DFT results

SrPtF [R-3m], on the lattice of BaPtF by OFR2 → calculated band gap 0.00 eV
orthorhombic BAlAs2 [Pmm2, no. 25] by DD-RSH-CAM → calculated band gap 0.88 eV
KB3S5 [P1], -1.2% uniaxial strain along [010] by hybrid DFT (HSE06) → calculated band gap 3.56 eV
trigonal TiTaGaC [P-3m1, no. 164], (0001) in-plane biaxial strain of -3% by hybrid DFT (HSE06) → calculated band gap 0.00 eV